DFT results

CsLuMo2O8 (space group P-3m1) / HSE06 / theoretical smallest direct band-gap energy Eg,dir 5.58 eV
tetragonal ThI3Cl (space group P41, #76) / HSE06 / theoretical smallest direct band-gap energy Eg,dir 2.93 eV
rhombohedral CuF3 (copper fluoride) (space group R-3, #148) / r2SCAN+rVV10 / theoretical smallest direct band-gap energy Eg,dir 2.13 eV
zinc-blende GeC / r²SCAN / theoretical smallest direct band-gap energy Eg,dir 3.76 eV
tetragonal SrB2C2 (space group I4/mcm, #140) / r²SCAN / theoretical smallest direct band-gap energy Eg,dir 0.79 eV
La2Lu2Ni3O9 (space group C2/m) / r²SCAN / theoretical smallest direct band-gap energy Eg,dir 1.99 eV
rhombohedral AgAlS2 (silver aluminum sulfide) (space group R-3m, #166) / HSE06 / theoretical smallest direct band-gap energy Eg,dir 2.08 eV [measured: AgAlS2 (chalcopyrite, I-42d): band gap = 3.13 eV]
monoclinic Pd2PtS6 (palladium platinum sulfide) (space group P21/c, #14) / HSE06 / theoretical smallest direct band-gap energy Eg,dir 1.86 eV
monoclinic K2Na2WO5 (potassium sodium tungsten oxide) (space group C2/m, #12) / r2SCAN+rVV10 / theoretical smallest direct band-gap energy Eg,dir 4.07 eV
tetragonal Fe4Se3Br2 (space group P4, #75) / r2SCAN+rVV10 / theoretical smallest direct band-gap energy Eg,dir 0.51 eV
cubic MnCsCl3 / r2SCAN+U / theoretical smallest direct band-gap energy Eg,dir 4.75 eV
ScHfBr4F2 (space group Cmmm) / HSE06 / theoretical smallest direct band-gap energy Eg,dir 0.96 eV